Task: estimate the HSE06 ΔSCF on r2SCAN+rVV10 geometries result for a C atom (in C3H8O3V; bonded to H, O and 2 C) of the adsorbed product of the step O-VO(OiPr)2* + H2O → O-VO(OH)(OiPr)* + iPrOH (earlier: VO(OiPr)3 binds at O-H and loses OiPr as iPrOH) on α-cristobalite SiO2(101) with 4.9 single silanols per nm² (coverage 0.61 per nm²) (remark: not checked against measurements; the product may have lower forms).
Answer: core-level C 1s binding-energy shift (relative to C bonded to H, O and 2 C in gaseous VO(OiPr)3) 0.22 eV

Q: What does HSE06 ΔSCF on r2SCAN+rVV10 geometries give for a C atom (in C8H20HfN2; bonded to 2 H, N and C; one of 4 alike) of the adsorbed product of the step O-H* + O-Hf(NEt2)3* → (O)2Hf(NEt2)2* + HNEt2 (earlier: Hf(NEt2)4 binds at O-H and loses NEt2 as HNEt2) on hydroxylated (-111) surface of monoclinic HfO2 with 2.3 terminal and 2.3 bridging OH groups per nm² (0.76 nm⁻² coverage) (remark: not checked against measurements; the product may have lower forms)?
A: The core-level C 1s binding-energy shift (relative to C bonded to 2 H, N and C in gaseous Hf(NEt2)4, a mean over 8 such atoms) is -0.56 eV.

Task: estimate the PBEsol ΔSCF on r2SCAN+rVV10 geometries result for a C atom (bonded to H, 2 C and Ru; one of 4 alike) of intact adsorbed RuCp2 on clean W(110) surface (0.88 nm⁻² coverage) (remark: not checked against measurements; partly dissociated, with a bond stretched by over 18%).
Answer: C 1s core-level shift relative to C bonded to H, 2 C and Ru in gas-phase RuCp2 (adsorbate-free surface's work function added) -0.74 eV

Task: estimate the r2SCAN ΔSCF on r2SCAN+rVV10 geometries result for a C atom (in a molecule with no bond to the surface; bonded to H, 2 C and Zr; one of 5 alike) of intact adsorbed ZrCp(NMe2)3 on hydroxylated α-Al2O3(0001) (15.3 bridging OH/nm²) (0.73 nm⁻² coverage) (remark: not checked against measurements).
Answer: core-level shift of C 1s relative to C bonded to H, 2 C and Zr in gaseous ZrCp(NMe2)3 -0.97 eV, initial-state part of the C 1s shift (relative to C bonded to H, 2 C and Zr in gaseous ZrCp(NMe2)3) -0.28 eV and final-state (screening) part of the C 1s shift (relative to C bonded to H, 2 C and Zr in gaseous ZrCp(NMe2)3) -0.69 eV

Q: What does r2SCAN ΔSCF on r2SCAN+rVV10 geometries give for a C atom (bonded to H, N and C; one of 2 alike) of intact adsorbed pyridine on a-Si3N4 with 4.3 F/nm² and 4.3 NH/nm² (0.86 nm⁻² coverage) (remark: not checked against measurements; one small patch, and a learned potential made the glass; the surface is metastable, as it has a lower form; less sure, as electrons probably drifted into a level that the hole pulls down)?
A: The C 1s chemical shift relative to C bonded to H, N and another C in gas-phase pyridine is 0.48 eV and the final-state (screening) part of the C 1s shift (relative to C bonded to H, N and C in gaseous pyridine) is -1.28 eV.

Q: What does r2SCAN ΔSCF on r2SCAN+rVV10 geometries give for a C atom (bonded to 3 H and Zn, and to Ti of the surface; one of 2 alike) of intact adsorbed ZnMe2 on bare C54-TiSi2(001) (coverage 0.64 per nm²) (remark: not checked against measurements; the thin slab distorts; the surface is metastable, as it has a lower form)?
A: The ΔBE(C 1s) + Φ(adsorbate-free surface), relative to C coordinated to 3 H and one Zn in gaseous ZnMe2 is -1.86 eV, the initial-state part of the C 1s shift (relative to C bonded to 3 H and Zn in gaseous ZnMe2, after adding the adsorbate-free surface's work function) is 0.72 eV and the final-state (screening) part of the C 1s shift (relative to C bonded to 3 H and Zn in gaseous ZnMe2, after adding the adsorbate-free surface's work function) is -2.58 eV.

Q: What does r2SCAN ΔSCF on r2SCAN+rVV10 geometries give for a C atom (bonded to H and 2 C, and to Ru of the surface; one of 4 alike) of intact adsorbed MgCp2 on clean RuAl(110) (1.00 nm⁻² coverage) (remark: not checked against measurements; partly dissociated, with a bond stretched by over 18%; at best metastable, as a reacted form is lower)?
A: The core-level C 1s binding-energy shift (relative to C bonded to H, 2 C and Mg in gaseous MgCp2, after adding the adsorbate-free surface's work function) is -1.30 eV, the initial-state part of the C 1s shift (relative to C bonded to H, 2 C and Mg in gaseous MgCp2, after adding the adsorbate-free surface's work function) is 1.27 eV and the final-state (screening) part of the C 1s shift (relative to C bonded to H, 2 C and Mg in gaseous MgCp2, after adding the adsorbate-free surface's work function) is -2.57 eV.

Task: estimate the PBEsol ΔSCF on r2SCAN+rVV10 geometries result for a C atom (bonded to 3 H and N; one of 8 alike) of intact adsorbed Sn(NMe2)4 on hydroxylated monoclinic ZrO2(-111), with 4.5 bridging OH per nm² (coverage 0.75 per nm²) (remark: not checked against measurements; a bond of the surface opens).
Answer: C 1s binding energy shift with respect to C bound to 3 H and one N in gas-phase TDMASn -1.21 eV

Task: estimate the RPBE ΔSCF on r2SCAN+rVV10 geometries result for a C atom (bonded to O and Ru, and to Ti of the surface; one of 2 alike) of intact adsorbed RuCpEt(CO)2 on clean TiN(100) (0.86 nm⁻² coverage) (remark: not checked against measurements).
Answer: core-level C 1s binding-energy shift (relative to C bonded to O and Ru in gaseous RuCpEt(CO)2, after adding the adsorbate-free surface's work function) -4.46 eV

Task: estimate the PBEsol ΔSCF on HSE06 geometries result for a C atom (bonded to 1 C at 1.52 Å and 3 Si at 1.97 to 1.98 Å; 1.6 Å from the defect's centre; 5.9 Å into the 4H-SiC from the interface at the C face (000-1) of 4H-SiC) at a Si vacancy (charge +2; 6.4 Å into the 4H-SiC from the interface at the C face (000-1) of 4H-SiC) in a stack of SiO2/4H-SiC (polar faces) (remark: atoms' shifts narrowly missed their lab check; one small model of the interface; atoms move off their sites).
Answer: C 1s core-level shift (CLS) referenced to the same atom in the defect-free cell 1.66 eV, initial-state component of the C 1s CLS vs. the same atom in the defect-free cell 1.87 eV and final-state contribution to the C 1s core-level shift relative to the same atom without the defect -0.21 eV

Q: What does r2SCAN ΔSCF on r2SCAN+rVV10 geometries give for a C atom (bonded to O and Mo, and to N of the surface; C-O 1.29 Å, C-Mo 2.20 Å, C-surface N 1.44 Å) of intact adsorbed Mo(CO)6 on clean AlN(10-10) (1.08 nm⁻² coverage) (remark: not checked against measurements; a bond of the surface opens; less sure, as electrons probably drifted into a level that the hole pulls down)?
A: The C 1s XPS chemical shift vs. C bonded to O and Mo in gaseous molybdenum hexacarbonyl is -2.24 eV and the final-state (screening) part of the C 1s shift (relative to C bonded to O and Mo in gaseous hexacarbonylmolybdenum) is -1.94 eV.

Task: estimate the RPBE ΔSCF on r2SCAN+rVV10 geometries result for a C atom (bonded to 2 H and 2 C; one of 2 alike) of intact adsorbed BuSH on Ru(0001) surface with a 1/4 ML p(2×2) oxygen adlayer in hcp hollow sites (0.99 nm⁻² coverage) (remark: not checked against measurements; the hole is probably overscreened in this small cell).
Answer: core-level C 1s binding-energy shift (relative to C bonded to 2 H and 2 C in gaseous BuSH, the lower in binding energy of 2 such, after adding the adsorbate-free surface's work function) -0.78 eV

Q: What does HSE06 ΔSCF on r2SCAN+rVV10 geometries give for a C atom (bonded to H, N and C; one of 2 alike) of intact adsorbed pyridine on clean hexagonal La2O3(0001) (0.83 nm⁻² coverage) (remark: not checked against measurements; a little less sure, as it converged slowly)?
A: The C 1s chemical shift relative to C bonded to H, N and another C in gas-phase pyridine is -0.22 eV.

Q: What does PBEsol ΔSCF on r2SCAN+rVV10 geometries give for a C atom (in C9H15Pt; bonded to H, 2 C and Pt, and to Pt of the surface) of the adsorbed product of the step Pt(MeCp)Me3 → C9H15Pt* + H* (Pt(MeCp)Me3 dissociates at a C-H bond of the ring's methyl) on p(2×2)-O/Pt(111) (0.25 ML, fcc hollow) (0.94 nm⁻² coverage) (remark: not checked against measurements; the program warned about the relaxation's electronic state; the product may have lower forms)?
A: The core-level C 1s binding-energy shift (relative to C bonded to H, 2 C and Pt in gaseous Pt(MeCp)Me3, C-C 1.43 Å, C-Pt 2.33 Å, after adding the adsorbate-free surface's work function) is -0.04 eV.

Task: estimate the PBEsol ΔSCF on r2SCAN+rVV10 geometries result for a C atom (in C4H10N; bonded to 2 H, N and C; one of 2 alike) of reacted SiH2(NEt2)2 (split into C4H12NSi (on Si) and C4H10N (on Si)) on adsorbate-free Si(100) with buckled Si-Si dimers in a p(2×2) arrangement (0.42 nm⁻² coverage) (remark: not checked against measurements; other products may be lower).
Answer: C 1s binding energy shift relative to the C bonded to 2 H, N and C in SiH2(NEt2)2 vapor -0.73 eV

Q: What does r2SCAN ΔSCF on r2SCAN+rVV10 geometries give for a C atom (in C6H18N3O3Ti; bonded to 2 H, N and O) of the adsorbed product of the step O-Ti(NMe2)3* + O3 → O-Ti(NMe2)2(NMeCH2-OOOH)* (earlier: Ti(NMe2)4 binds at O-H and loses NMe2 as HNMe2) on hydroxylated anatase TiO2(001) slab with 4.7 terminally bound OH per nm² of surface (0.78 nm⁻² coverage) (remark: not checked against measurements; the real surface's full reconstruction is left out; the product may have lower forms)?
A: The ΔBE(C 1s) referenced to C with 3 H neighbors and one N neighbor in gaseous Ti(NMe2)4, 8-atom average is 1.25 eV, the initial-state part of the C 1s shift (relative to C bonded to 3 H and N in gaseous Ti(NMe2)4, a mean over 8 such atoms) is 2.57 eV and the final-state (screening) part of the C 1s shift (relative to C bonded to 3 H and N in gaseous Ti(NMe2)4, a mean over 8 such atoms) is -1.32 eV.

Q: What does PBEsol ΔSCF on r2SCAN+rVV10 geometries give for a C atom (bonded to H, O and 2 C) of intact adsorbed iPrOH on bare β-Ga2O3(010) (coverage 0.73 per nm²) (remark: not checked against measurements; the surface is metastable, as it has a lower form)?
A: The C 1s core-level shift (CLS) vs. C bonded to H, O and 2 C in gas-phase iPrOH is 0.32 eV.